Calculated properties

compound & system & functional & remark & added area-specific resistance vs. the undoped boundary [fΩ m²] & areal resistance [fΩ m²] & mean electron reflectivity [%] & conductance per area from the Landauer formula [×10¹⁵ S/m²] \\
\hline
C at the bcc Mo Σ5(001) twist boundary & interstitial, 2.01 solute atoms/nm² & r²SCAN + Landauer transport & this method missed its lab check on pure metals' clean boundaries; may not be converged & 0.2 & 1.32 & 62.0 & 0.4699 \\
Cu-decorated (21-31) twin boundary of hcp-Ru & occupying Ru lattice sites, 1.07 solutes per nm² & LAK + Landauer transport & the same calculation in r2SCAN missed its lab check on pure metals' clean boundaries; may not be converged & 0.037 & 0.816 & 55.4 & 0.6786 \\
symmetric Σ5 [001] tilt grain boundary on the (310) plane of CsCl-type NiAl containing Mn in place of Al & 3.86 solutes per nm² of boundary & LDA + Landauer transport & the same calculation in r2SCAN missed its lab check on pure metals' clean boundaries; what a magnetic solute adds depends strongly on the functional; may not be converged & 0.124 & 0.673 & 40.4 & 0.6007 \\
C at the Σ13 (510)[001] symmetric tilt grain boundary in fcc Cu & interstitial, 3.07 solute atoms per nm² & PBEsol + Landauer transport & the same calculation in r2SCAN missed its lab check on pure metals' clean boundaries; may not be converged & 0.303 & 0.415 & 32.0 & 0.7708 \\
interstitial O at the Σ7 (321)[-111] symmetric tilt grain boundary in CsCl-type RuAl & 1.0 solutes per nm² of boundary & LAK + Landauer transport & the same calculation in r2SCAN missed its lab check on pure metals' clean boundaries; may not be converged & 0.020 & 1.20 & 62.0 & 0.5185 \\
Zn at the Σ5 [001] symmetric tilt grain boundary with (210) boundary plane in fcc Rh & occupying Rh lattice sites, 1.24 solutes per nm² & PBEsol + Landauer transport & the same calculation in r2SCAN missed its lab check on pure metals' clean boundaries; may not be converged & 0.069 & 0.387 & 47.5 & 1.229 \\
B at the coherent twin boundary of a Σ3 (111)[1-10] symmetric tilt bicrystal of fcc Ir & interstitial, 1.3 solute atoms/nm² & r²SCAN + Landauer transport & this method missed its lab check on pure metals' clean boundaries; the solute hardly binds there; the solute's site lies off the boundary plane; may not be converged & 0.0289 & 0.127 & 19.4 & 1.526 \\